- Ru in P63/mmc, ordered alloy with Y on 1 of 16 Ru sites, neutral Ru15Y cell of symmetry P-6m2, in tension along [0001], other stresses relaxed: RPBE (remark: not checked against measurements; earlier instabilities weren't tested; the pure host has one before its peak) ideal tensile strength σ_ideal at the first Cauchy stress maximum 25.6 GPa, engineering tensile strain at peak stress 15 %, ideal tensile strength change (σ_alloy − σ_host)/σ_host -35.7 %
- Sigma 3 (111)[1-10] symmetric tilt GB in fcc gold, pulled along its normal at 0 K with the lateral lattice held, 12-site bicrystal 2.9 Å across at its narrowest with boundaries 14 Å apart, 450 eV cutoff: RPBE (remark: not checked against measurements; usually a few % past an instability) ideal tensile strength (maximum normal stress) 9.7 GPa
- CuAl2 in I4/mcm, C16 structure, in tension along [100], other stresses relaxed: RPBE (remark: the same calculation in r2SCAN missed its lab check) ideal tensile strength σ_ideal at the first Cauchy stress maximum 10.2 GPa
- Σ19 (331)[1-10] symmetric tilt grain boundary in fcc Ir, pulled along its normal at 0 K with the lateral lattice held, 28-site bicrystal 2.7 Å across at its narrowest with boundaries 13 Å apart, 450 eV cutoff: RPBE (remark: not checked against measurements; usually a few % past an instability) ideal tensile strength (maximum normal stress) 30.3 GPa